HSE06 ΔSCF on r2SCAN geometries run on gallium arsenide (GaAs), Cu_Ga–H_i, charge -1, atom: As with 1 H at 1.54 Å and 3 Ga at 2.45 Å, 1.5 Å from the defect (remark: such values missed their lab check; one k-point can split like atoms by about 0.3 eV) finished: As 3d core-level shift relative to the perfect crystal = 0.13 eV
HSE06 ΔSCF run on overlayer of Al2O3 on (001)-oriented In0.5Ga0.5As terminated by cations, As atom (bonded to 1 Ga at 2.52 Å and 2 In at 2.59 to 2.63 Å; 2.7 Å from the defect's centre; 1.9 Å into the In0.5Ga0.5As from the interface) at a Ga dangling bond (backed by two As and one O) with Si in place of the Ga (charge 0; 0.2 Å into the In0.5Ga0.5As from the interface) in a stack (remark: atoms' shifts narrowly missed their lab check; one small model of the interface; the alloy is an ordered stand-in) finished: shift in the arsenic 3d core-electron binding energy from its mean inside the pristine In0.5Ga0.5As = 0.04 eV
HSE06 ΔSCF run on fully strained Al0.25Ga0.75As on (001) GaAs, As atom (bonded to 3 Ga at 2.43 to 2.44 Å and 1 Al at 2.44 Å; 2.8 Å from the defect's centre; 5.0 Å into the Al0.25Ga0.75As from the interface) at interstitial H (charge -1; 4.8 Å into the Al0.25Ga0.75As from the interface) in a stack (remark: atoms' shifts narrowly missed their lab check; one small model of the interface; the alloy is an ordered stand-in) finished: As 3d CLS vs. the same atom with the defect absent = -0.46 eV